| Formula | System | Theory | Remark | Result |
|---|---|---|---|---|
| an isolated pair of neutral Sc and Cs atoms | lowest electronic state found, spin-unrestricted | scalar-relativistic r2SCAN | - | twice the total spin projection (2S_z) at 0.25 Å 2; twice the total spin projection (2S_z) at 0.3 Å 2; twice the total spin projection (2S_z) at 0.4 Å 2; twice the total spin projection (2S_z) at 0.45 Å 2; twice the total spin projection (2S_z) at 0.5 Å 2; twice the total spin projection (2S_z) at 0.6 Å 2 |
| isolated neutral Mo–Cs atom pair | unrestricted formalism, lowest electronic state obtained | scalar-relativistic CCSD(T) | unlike r2SCAN's | twice the total spin projection (2S_z) at 1.2 Å 1 |
| isolated neutral Ni–Sn atom pair | unrestricted formalism, lowest electronic state obtained | scalar-relativistic LDA | unlike r2SCAN's | twice the total spin projection (2S_z) at 0.35 Å 0.00; twice the total spin projection (2S_z) at 0.45 Å 0.00 |
| isolated neutral Ba–Pt atom pair | unrestricted formalism, lowest electronic state obtained | scalar-relativistic r2SCAN | - | twice the total spin projection (2S_z) at 0.9 Å 0.00; twice the total spin projection (2S_z) at 1 Å 0.00; twice the total spin projection (2S_z) at 1.1 Å 0.00; twice the total spin projection (2S_z) at 1.2 Å 0.00; twice the total spin projection (2S_z) at 1.3 Å 0.00; twice the total spin projection (2S_z) at 1.4 Å 0.00 |
| an isolated pair of neutral Be and W atoms | lowest electronic state found, spin-unrestricted | scalar-relativistic r2SCAN | spin-contaminated, so the true ground state's may differ | twice the total spin projection (2S_z) at 0.25 Å 0.00; twice the total spin projection (2S_z) at 0.3 Å 0.00; twice the total spin projection (2S_z) at 0.35 Å 0.00 |
| isolated neutral Zn–Mo atom pair | unrestricted formalism, lowest electronic state obtained | scalar-relativistic Hartree-Fock | unlike r2SCAN's | twice the total spin projection (2S_z) at 1.6 Å 6 |
| isolated neutral Be–K atom pair | unrestricted formalism, lowest electronic state obtained | scalar-relativistic CCSD(T) | unlike r2SCAN's | twice the total spin projection (2S_z) at 1.6 Å 1 |
| isolated neutral O–I atom pair | unrestricted formalism, lowest electronic state obtained | scalar-relativistic r2SCAN | - | twice the total spin projection (2S_z) at 0.2 Å 1; twice the total spin projection (2S_z) at 0.25 Å 1; twice the total spin projection (2S_z) at 0.3 Å 1; twice the total spin projection (2S_z) at 0.35 Å 1; twice the total spin projection (2S_z) at 0.4 Å 1; twice the total spin projection (2S_z) at 0.45 Å 1 |
| isolated neutral Nb–La atom pair | unrestricted formalism, lowest electronic state obtained | scalar-relativistic r2SCAN | - | twice the total spin projection (2S_z) at 0.35 Å 2; twice the total spin projection (2S_z) at 0.4 Å 2; twice the total spin projection (2S_z) at 0.45 Å 2; twice the total spin projection (2S_z) at 0.5 Å 2; twice the total spin projection (2S_z) at 0.6 Å 2; twice the total spin projection (2S_z) at 0.7 Å 4 |
| an isolated pair of neutral Ge atoms | lowest electronic state found, spin-unrestricted | scalar-relativistic r2SCAN | - | twice the total spin projection (2S_z) at 0.25 Å 2; twice the total spin projection (2S_z) at 0.3 Å 0.00; twice the total spin projection (2S_z) at 0.35 Å 0.00; twice the total spin projection (2S_z) at 0.4 Å 0.00; twice the total spin projection (2S_z) at 0.45 Å 4; twice the total spin projection (2S_z) at 0.5 Å 2 |
| isolated neutral F–Zn atom pair | unrestricted formalism, lowest electronic state obtained | scalar-relativistic r2SCAN | - | twice the total spin projection (2S_z) at 0.15 Å 1; twice the total spin projection (2S_z) at 0.2 Å 1; twice the total spin projection (2S_z) at 0.25 Å 1; twice the total spin projection (2S_z) at 0.3 Å 1; twice the total spin projection (2S_z) at 0.35 Å 1; twice the total spin projection (2S_z) at 0.4 Å 1 |
| isolated neutral Ar–Cs atom pair | unrestricted formalism, lowest electronic state obtained | scalar-relativistic r2SCAN | - | twice the total spin projection (2S_z) at 1.3 Å 1; twice the total spin projection (2S_z) at 1.4 Å 1; twice the total spin projection (2S_z) at 1.5 Å 1; twice the total spin projection (2S_z) at 1.6 Å 1; twice the total spin projection (2S_z) at 1.8 Å 1; twice the total spin projection (2S_z) at 2 Å 1 |
| an isolated pair of neutral As and Hf atoms | lowest electronic state found, spin-unrestricted | scalar-relativistic LDA | unlike r2SCAN's | twice the total spin projection (2S_z) at 0.9 Å 1 |
| isolated neutral Be–Ge atom pair | unrestricted formalism, lowest electronic state obtained | scalar-relativistic LDA | unlike r2SCAN's | twice the total spin projection (2S_z) at 1.1 Å 0.00 |
| isolated neutral As–Mo atom pair | unrestricted formalism, lowest electronic state obtained | scalar-relativistic r2SCAN | - | twice the total spin projection (2S_z) at 1.3 Å 3; twice the total spin projection (2S_z) at 1.4 Å 3; twice the total spin projection (2S_z) at 1.5 Å 3; twice the total spin projection (2S_z) at 1.6 Å 3; twice the total spin projection (2S_z) at 1.8 Å 3; twice the total spin projection (2S_z) at 2 Å 3 |
| isolated neutral F–Sn atom pair | unrestricted formalism, lowest electronic state obtained | scalar-relativistic CCSD(T) | unlike r2SCAN's | twice the total spin projection (2S_z) at 1 Å 1 |
| isolated neutral Zr–Ta atom pair | unrestricted formalism, lowest electronic state obtained | scalar-relativistic PBE0 | unlike r2SCAN's | twice the total spin projection (2S_z) at 1.8 Å 3; twice the total spin projection (2S_z) at 2 Å 3 |
| isolated neutral Sb–Au atom pair | unrestricted formalism, lowest electronic state obtained | scalar-relativistic ωB97M-V | unlike r2SCAN's | twice the total spin projection (2S_z) at 0.4 Å 0.00 |
| isolated neutral C–Ge atom pair | unrestricted formalism, lowest electronic state obtained | scalar-relativistic Hartree-Fock | unlike r2SCAN's | twice the total spin projection (2S_z) at 1.4 Å 2 |
| isolated neutral Ne–In atom pair | unrestricted formalism, lowest electronic state obtained | scalar-relativistic Hartree-Fock | unlike r2SCAN's | twice the total spin projection (2S_z) at 0.5 Å 3; twice the total spin projection (2S_z) at 0.8 Å 3 |
| isolated neutral Ti–Xe atom pair | unrestricted formalism, lowest electronic state obtained | scalar-relativistic CCSD(T) | unlike r2SCAN's | twice the total spin projection (2S_z) at 1.5 Å 2; twice the total spin projection (2S_z) at 1.8 Å 2; twice the total spin projection (2S_z) at 2.2 Å 2; twice the total spin projection (2S_z) at 2.4 Å 2; twice the total spin projection (2S_z) at 2.6 Å 2; twice the total spin projection (2S_z) at 2.8 Å 2 |
| isolated neutral Mg–Ir atom pair | unrestricted formalism, lowest electronic state obtained | scalar-relativistic PBE0 | unlike r2SCAN's | twice the total spin projection (2S_z) at 2.2 Å 1 |
| an isolated pair of neutral Ne and Mn atoms | lowest electronic state found, spin-unrestricted | scalar-relativistic r2SCAN | - | twice the total spin projection (2S_z) at 1.5 Å 5; twice the total spin projection (2S_z) at 1.6 Å 5; twice the total spin projection (2S_z) at 1.8 Å 5; twice the total spin projection (2S_z) at 2 Å 5; twice the total spin projection (2S_z) at 2.2 Å 5; twice the total spin projection (2S_z) at 2.4 Å 5 |
| an isolated pair of neutral Cl and La atoms | lowest electronic state found, spin-unrestricted | scalar-relativistic LDA | unlike r2SCAN's | twice the total spin projection (2S_z) at 1 Å 0.00; twice the total spin projection (2S_z) at 1.2 Å 2; twice the total spin projection (2S_z) at 1.3 Å 2; twice the total spin projection (2S_z) at 1.6 Å 0.00; twice the total spin projection (2S_z) at 2 Å 0.00; twice the total spin projection (2S_z) at 2.2 Å 0.00 |
| isolated neutral Cd–Ta atom pair | unrestricted formalism, lowest electronic state obtained | scalar-relativistic Hartree-Fock | unlike r2SCAN's | twice the total spin projection (2S_z) at 0.4 Å 3; twice the total spin projection (2S_z) at 0.7 Å 5; twice the total spin projection (2S_z) at 0.8 Å 5 |
| isolated neutral Ga–Ag atom pair | unrestricted formalism, lowest electronic state obtained | scalar-relativistic r2SCAN | - | twice the total spin projection (2S_z) at 1.3 Å 2; twice the total spin projection (2S_z) at 1.4 Å 0.00; twice the total spin projection (2S_z) at 1.5 Å 0.00; twice the total spin projection (2S_z) at 1.6 Å 0.00; twice the total spin projection (2S_z) at 1.8 Å 0.00; twice the total spin projection (2S_z) at 2 Å 0.00 |
| isolated neutral S–Ge atom pair | unrestricted formalism, lowest electronic state obtained | scalar-relativistic r2SCAN | - | twice the total spin projection (2S_z) at 1.8 Å 0.00 |
| an isolated pair of neutral Cl and Ti atoms | lowest electronic state found, spin-unrestricted | scalar-relativistic r2SCAN | - | twice the total spin projection (2S_z) at 0.2 Å 3; twice the total spin projection (2S_z) at 0.25 Å 1; twice the total spin projection (2S_z) at 0.3 Å 1; twice the total spin projection (2S_z) at 0.35 Å 1; twice the total spin projection (2S_z) at 0.4 Å 1; twice the total spin projection (2S_z) at 0.5 Å 3 |
| an isolated pair of neutral Kr and Ru atoms | lowest electronic state found, spin-unrestricted | scalar-relativistic r2SCAN | - | twice the total spin projection (2S_z) at 0.4 Å 2; twice the total spin projection (2S_z) at 0.45 Å 0.00; twice the total spin projection (2S_z) at 0.5 Å 0.00; twice the total spin projection (2S_z) at 0.6 Å 0.00; twice the total spin projection (2S_z) at 0.7 Å 0.00; twice the total spin projection (2S_z) at 0.8 Å 0.00 |
| isolated neutral S–Zn atom pair | unrestricted formalism, lowest electronic state obtained | scalar-relativistic r2SCAN | - | twice the total spin projection (2S_z) at 1.1 Å 0.00; twice the total spin projection (2S_z) at 1.2 Å 0.00; twice the total spin projection (2S_z) at 1.3 Å 0.00; twice the total spin projection (2S_z) at 1.4 Å 0.00; twice the total spin projection (2S_z) at 1.5 Å 0.00; twice the total spin projection (2S_z) at 1.6 Å 0.00 |
| isolated neutral Ar–Ba atom pair | unrestricted formalism, lowest electronic state obtained | scalar-relativistic LDA | unlike r2SCAN's | twice the total spin projection (2S_z) at 0.3 Å 0.00; twice the total spin projection (2S_z) at 1 Å 0.00; twice the total spin projection (2S_z) at 1.2 Å 2; twice the total spin projection (2S_z) at 1.3 Å 2; twice the total spin projection (2S_z) at 1.5 Å 0.00 |
| an isolated pair of neutral Zr and Rh atoms | lowest electronic state found, spin-unrestricted | scalar-relativistic r2SCAN | - | twice the total spin projection (2S_z) at 0.8 Å 1; twice the total spin projection (2S_z) at 0.9 Å 1; twice the total spin projection (2S_z) at 1 Å 1; twice the total spin projection (2S_z) at 1.1 Å 1; twice the total spin projection (2S_z) at 1.2 Å 1; twice the total spin projection (2S_z) at 1.3 Å 1 |